Calculated properties

the aqueous oxidation of the Ge-Ge bond of GeH2(GeH3)-GeH3 (a cluster model of germanium) by HO2⁻ (4 further explicit waters, etchant at 1 mol/L, one-step oxidation) was studied in ωB97M-V/SMD//B3LYP-D4 (remark: this method missed its lab check; probably too high, as this functional overestimates saddles with a long O-O bond; ωB97M-V's barriers for Ge and SiGe are far above those from measured etch rates), where its gas-phase electronic energy term in the Gibbs free energy barrier ΔG‡ at 25 °C equals -3.1 kJ mol⁻¹, its continuum solvation component of the Gibbs free energy barrier at 25 °C equals 77.8 kJ mol⁻¹, its zero-point vibrational energy (ZPVE) contribution to the Gibbs energy of activation at 25 °C equals 1.0 kJ mol⁻¹, its thermal contribution to the activation enthalpy (excluding zero-point energy) at 25 °C equals 3.8 kJ mol⁻¹ and its −TΔS‡ at 25 °C equals 43.8 kJ mol⁻¹.
the aqueous cleavage of the Si-N bond of SiF3-NHSiH3 (a cluster model of silicon nitride) by water (helped by H3PO4) (3 further explicit waters, etchant at 1 mol/L, associative path) was studied in ωB97M-V/SMD//B3LYP-D4 (remark: this method missed its lab check; ωB97M-V's Si-N barriers are far below those from measured etch rates), where its gas-phase electronic energy term in the Gibbs free energy barrier ΔG‡ at 25 °C equals 97.1 kJ mol⁻¹, its continuum solvation component of the Gibbs free energy barrier at 25 °C equals -59.9 kJ mol⁻¹, its zero-point vibrational energy (ZPVE) contribution to the Gibbs energy of activation at 25 °C equals -2.6 kJ mol⁻¹ and its −TΔS‡ at 25 °C equals 11.2 kJ mol⁻¹.
Within ωB97M-V/SMD//B3LYP-D4, zinc–oxygen bond breaking in Zn(OH)(H2O)2–OZn(OH)(H2O)2 on reaction with HF in water (cluster model of an oxide of indium, gallium, zinc or tin, for example IGZO or ITO) (3 extra explicit H2O, [etchant] = 1 M, incoming ligand coordinates to the metal first) (remark: this method missed its lab check; the metal has fewer neighbors than in many solids, so may react far more easily than its film; the metal may hold too few waters; ωB97M-V's barriers on metals are below measured ones; forms with a further bridge, which can be much lower, were left out) is found to have a gas-phase electronic energy term in the Gibbs free energy barrier ΔG‡ at 25 °C of 20.6 kJ mol⁻¹, a continuum solvation component of the Gibbs free energy barrier at 25 °C of 11.5 kJ mol⁻¹, a zero-point vibrational energy (ZPVE) contribution to the Gibbs energy of activation at 25 °C of -2.4 kJ mol⁻¹, a thermal contribution to the activation enthalpy (excluding zero-point energy) at 25 °C of -3.1 kJ mol⁻¹ and a −TΔS‡ at 25 °C of 5.9 kJ mol⁻¹.
Within ωB97M-V/SMD//B3LYP-D4, the splitting of the Si–Cl bond in Si(SiH3)3–Cl (a cluster mimicking Si after halogen-based etching) on reaction with HF under aqueous conditions (associative attack at 1 molar etchant, with 6 more water molecules included explicitly) (remark: this method missed its lab check; rough, as its top isn't a saddle) is found to have a gas-phase electronic energy term in the Gibbs free energy barrier ΔG‡ at 25 °C of -23.9 kJ mol⁻¹, a continuum solvation component of the Gibbs free energy barrier at 25 °C of 1.1 kJ mol⁻¹, a zero-point vibrational energy (ZPVE) contribution to the Gibbs energy of activation at 25 °C of 3.2 kJ mol⁻¹, a thermal contribution to the activation enthalpy (excluding zero-point energy) at 25 °C of 1.8 kJ mol⁻¹ and a −TΔS‡ at 25 °C of 48.6 kJ mol⁻¹.
Within ωB97M-V/SMD//B3LYP-D4, the aqueous cleavage of the Si-O bond of SiF-O at a corner of the prism Si6O9, on the edge between its two triangles, whose other corners bear H (a cluster model of SiO2) by water (3 additional explicit water molecules, pure water, associative mechanism) (remark: this method missed its lab check) is found to have a gas-phase electronic energy term in the Gibbs free energy barrier ΔG‡ at 25 °C of 21.2 kJ mol⁻¹, a continuum solvation component of the Gibbs free energy barrier at 25 °C of -9.2 kJ mol⁻¹, a zero-point vibrational energy (ZPVE) contribution to the Gibbs energy of activation at 25 °C of -0.2 kJ mol⁻¹, a thermal contribution to the activation enthalpy (excluding zero-point energy) at 25 °C of -1.6 kJ mol⁻¹ and a −TΔS‡ at 25 °C of 49.8 kJ mol⁻¹.
Within ωB97M-V/SMD//B3LYP-D4, Sn–O bond cleavage in the tin silicate cluster model Sn(OH)3–OSi(OH)3 by HF with H3O⁺ in aqueous solution (pathway with the new ligand coordinating to the metal first, 3 additional explicit waters, preformed etchant complex at 1 mol/L) (remark: this method missed its lab check; the metal has fewer neighbors than in many solids, so may react far more easily than its film; the metal may hold too few waters; ωB97M-V's barriers on metals are below measured ones; forms with a further bridge, which can be much lower, were left out) is found to have a gas-phase electronic energy term in the Gibbs free energy barrier ΔG‡ at 25 °C of 87.5 kJ mol⁻¹, a continuum solvation component of the Gibbs free energy barrier at 25 °C of -32.9 kJ mol⁻¹, a zero-point vibrational energy (ZPVE) contribution to the Gibbs energy of activation at 25 °C of 3.8 kJ mol⁻¹, a thermal contribution to the activation enthalpy (excluding zero-point energy) at 25 °C of -2.5 kJ mol⁻¹ and a −TΔS‡ at 25 °C of 5.9 kJ mol⁻¹.
Within ωB97M-V/SMD//B3LYP-D4, the Si–N bond-breaking reaction between H2F3⁻ and a cluster mimicking silicon nitride (Si(NH2)F2-N(SiH3)2) under aqueous conditions (associative attack at 1 molar etchant, with 3 more water molecules included explicitly) (remark: this method missed its lab check; ωB97M-V's Si-N barriers are far below those from measured etch rates) is found to have a gas-phase electronic energy term in the Gibbs free energy barrier ΔG‡ at 25 °C of -58.2 kJ mol⁻¹, a continuum solvation component of the Gibbs free energy barrier at 25 °C of 30.8 kJ mol⁻¹, a zero-point vibrational energy (ZPVE) contribution to the Gibbs energy of activation at 25 °C of 5.0 kJ mol⁻¹, a thermal contribution to the activation enthalpy (excluding zero-point energy) at 25 °C of -1.8 kJ mol⁻¹ and a −TΔS‡ at 25 °C of 59.1 kJ mol⁻¹.
the aqueous oxidation of the Si-H bond of Si(OSiH3)(SiH3)2-H (a cluster model of silicon's native oxide) by peracetic acid with HF (3 further explicit waters, etchant at 1 mol/L, its parts already together, multistep oxidation) was studied in ωB97M-V/SMD//B3LYP-D4 (remark: this method missed its lab check), where its gas-phase electronic energy term in the Gibbs free energy barrier ΔG‡ at 25 °C equals 49.7 kJ mol⁻¹, its continuum solvation component of the Gibbs free energy barrier at 25 °C equals 0.6 kJ mol⁻¹, its zero-point vibrational energy (ZPVE) contribution to the Gibbs energy of activation at 25 °C equals -1.1 kJ mol⁻¹, its thermal contribution to the activation enthalpy (excluding zero-point energy) at 25 °C equals -3.3 kJ mol⁻¹ and its −TΔS‡ at 25 °C equals 63.5 kJ mol⁻¹.
aqueous-phase scission of the Si-N linkage of the cluster Si(NHSiH3)(NH2)2-NH2 (model for Si3N4) by HO2⁻, keeping the anion's O-O bond unbroken (associative attack at 1 molar etchant, with 3 more water molecules included explicitly) was studied in ωB97M-V/SMD//B3LYP-D4 (remark: this method missed its lab check; ωB97M-V's Si-N barriers are far below those from measured etch rates), where its gas-phase electronic energy term in the Gibbs free energy barrier ΔG‡ at 25 °C equals -73.1 kJ mol⁻¹, its continuum solvation component of the Gibbs free energy barrier at 25 °C equals 50.5 kJ mol⁻¹, its zero-point vibrational energy (ZPVE) contribution to the Gibbs energy of activation at 25 °C equals 9.3 kJ mol⁻¹, its thermal contribution to the activation enthalpy (excluding zero-point energy) at 25 °C equals -0.8 kJ mol⁻¹ and its −TΔS‡ at 25 °C equals 53.0 kJ mol⁻¹.
H3O⁺-mediated Hf–O bond hydrolysis in Hf(OH)3–OHf(OH)3 (HfO2 cluster model) in aqueous solution (hydrolysis reaction, 6 additional explicit waters, etchant concentration 1 mol/L) was studied in ωB97M-V/SMD//B3LYP-D4 (remark: this method missed its lab check; the metal has fewer neighbors than in many solids, so may react far more easily than its film; the metal may hold too few waters; ωB97M-V's barriers on metals are below measured ones; forms with a further bridge, which can be much lower, were left out), where its gas-phase electronic energy term in the Gibbs free energy barrier ΔG‡ at 25 °C equals 146.7 kJ mol⁻¹, its continuum solvation component of the Gibbs free energy barrier at 25 °C equals -87.5 kJ mol⁻¹, its zero-point vibrational energy (ZPVE) contribution to the Gibbs energy of activation at 25 °C equals 1.2 kJ mol⁻¹, its thermal contribution to the activation enthalpy (excluding zero-point energy) at 25 °C equals -1.6 kJ mol⁻¹ and its −TΔS‡ at 25 °C equals 3.6 kJ mol⁻¹.
the oxidation of the Ge-Si bond of GeH(SiH3)2-SiH3, a molecular model of SiGe, by CH₃C(O)OOH with HF in aqueous solution (extra explicit H2O: 3, etchant: 1 M and preassociated, oxidation: single-step) was studied in ωB97M-V/SMD//B3LYP-D4 (remark: this method missed its lab check; ωB97M-V's barriers for Ge and SiGe are far above those from measured etch rates), where its gas-phase electronic energy term in the Gibbs free energy barrier ΔG‡ at 25 °C equals 75.4 kJ mol⁻¹, its continuum solvation component of the Gibbs free energy barrier at 25 °C equals -12.9 kJ mol⁻¹, its zero-point vibrational energy (ZPVE) contribution to the Gibbs energy of activation at 25 °C equals 0.8 kJ mol⁻¹, its thermal contribution to the activation enthalpy (excluding zero-point energy) at 25 °C equals -0.8 kJ mol⁻¹ and its −TΔS‡ at 25 °C equals 55.9 kJ mol⁻¹.
Within ωB97M-V/SMD//B3LYP-D4, the aqueous oxidation of the Si-Si bond of SiH-Si at a corner of a ten-atom cage cut from silicon and capped with H, as on a (111) face (a cluster model of silicon) by H2O2 with F⁻ (3 extra waters included explicitly, relative to the preassociated etchant at 1 M, multistep oxidation path) (remark: this method missed its lab check) is found to have a gas-phase electronic energy term in the Gibbs free energy barrier ΔG‡ at 25 °C of -45.9 kJ mol⁻¹, a continuum solvation component of the Gibbs free energy barrier at 25 °C of 98.2 kJ mol⁻¹, a zero-point vibrational energy (ZPVE) contribution to the Gibbs energy of activation at 25 °C of -3.3 kJ mol⁻¹, a thermal contribution to the activation enthalpy (excluding zero-point energy) at 25 °C of 1.5 kJ mol⁻¹ and a −TΔS‡ at 25 °C of 52.5 kJ mol⁻¹.
the aqueous cleavage of the Ge-O bond of Ge(GeH3)3-OH (a cluster model of germanium) by F⁻ (3 further explicit waters, etchant at 1 mol/L, associative path) was studied in ωB97M-V/SMD//B3LYP-D4 (remark: this method missed its lab check; rough, as its top isn't a saddle), where its gas-phase electronic energy term in the Gibbs free energy barrier ΔG‡ at 25 °C equals -46.8 kJ mol⁻¹, its continuum solvation component of the Gibbs free energy barrier at 25 °C equals 59.3 kJ mol⁻¹, its zero-point vibrational energy (ZPVE) contribution to the Gibbs energy of activation at 25 °C equals 6.1 kJ mol⁻¹ and its thermal contribution to the activation enthalpy (excluding zero-point energy) at 25 °C equals -1.1 kJ mol⁻¹.
F⁻ attack on an Y(OH)F(H2O)-OY(OH)2(H2O) cluster representing Y2O3 with Y–O bond rupture in aqueous medium (3 extra explicit H2O, [etchant] = 1 M, incoming ligand coordinates to the metal first) was studied in ωB97M-V/SMD//B3LYP-D4 (remark: this method missed its lab check; rough, as its top isn't a saddle; the metal has fewer neighbors than in many solids, so may react far more easily than its film; the metal may hold too few waters; ωB97M-V's barriers on metals are below measured ones; forms with a further bridge, which can be much lower, were left out), where its gas-phase electronic energy term in the Gibbs free energy barrier ΔG‡ at 25 °C equals 83.9 kJ mol⁻¹, its continuum solvation component of the Gibbs free energy barrier at 25 °C equals -45.3 kJ mol⁻¹, its zero-point vibrational energy (ZPVE) contribution to the Gibbs energy of activation at 25 °C equals -2.8 kJ mol⁻¹, its thermal contribution to the activation enthalpy (excluding zero-point energy) at 25 °C equals 1.0 kJ mol⁻¹ and its −TΔS‡ at 25 °C equals -2.6 kJ mol⁻¹.
aqueous-phase Si–Si bond scission by water (aided by H3PO4) in the SiH(SiH3)F-SiH3 cluster model of Si (associative attack at 1 molar etchant, with 3 more water molecules included explicitly) was studied in ωB97M-V/SMD//B3LYP-D4 (remark: this method missed its lab check), where its gas-phase electronic energy term in the Gibbs free energy barrier ΔG‡ at 25 °C equals 22.6 kJ mol⁻¹, its continuum solvation component of the Gibbs free energy barrier at 25 °C equals 30.1 kJ mol⁻¹, its zero-point vibrational energy (ZPVE) contribution to the Gibbs energy of activation at 25 °C equals -3.6 kJ mol⁻¹, its thermal contribution to the activation enthalpy (excluding zero-point energy) at 25 °C equals -1.2 kJ mol⁻¹ and its −TΔS‡ at 25 °C equals 56.5 kJ mol⁻¹.
Within ωB97M-V/SMD//B3LYP-D4, HF attack on a Si(GeH3)(OH)F-GeH3 cluster representing SiGe with Si–Ge bond rupture in aqueous medium (associative attack at 1 molar etchant, with 3 more water molecules included explicitly) (remark: this method missed its lab check; ωB97M-V's barriers for Ge and SiGe are far above those from measured etch rates) is found to have a gas-phase electronic energy term in the Gibbs free energy barrier ΔG‡ at 25 °C of 94.5 kJ mol⁻¹, a continuum solvation component of the Gibbs free energy barrier at 25 °C of -86.8 kJ mol⁻¹, a zero-point vibrational energy (ZPVE) contribution to the Gibbs energy of activation at 25 °C of 3.0 kJ mol⁻¹, a thermal contribution to the activation enthalpy (excluding zero-point energy) at 25 °C of 2.3 kJ mol⁻¹ and a −TΔS‡ at 25 °C of 44.0 kJ mol⁻¹.
F⁻ attack on a WO2(OH)-OWO2OH cluster representing WO3 with W–O bond rupture in aqueous medium (without additional explicit water molecules, etchant 1 mol L⁻¹, route in which the metal binds the incoming group first) was studied in ωB97M-V/SMD//B3LYP-D4 (remark: this method missed its lab check; the metal has fewer neighbors than in many solids, so may react far more easily than its film; the metal may hold too few waters; with so few waters the barrier may be far off; ωB97M-V's barriers on metals are below measured ones; forms with a further bridge, which can be much lower, were left out), where its gas-phase electronic energy term in the Gibbs free energy barrier ΔG‡ at 25 °C equals 35.5 kJ mol⁻¹, its continuum solvation component of the Gibbs free energy barrier at 25 °C equals 11.9 kJ mol⁻¹, its zero-point vibrational energy (ZPVE) contribution to the Gibbs energy of activation at 25 °C equals -16.8 kJ mol⁻¹, its thermal contribution to the activation enthalpy (excluding zero-point energy) at 25 °C equals -0.1 kJ mol⁻¹ and its −TΔS‡ at 25 °C equals 0.5 kJ mol⁻¹.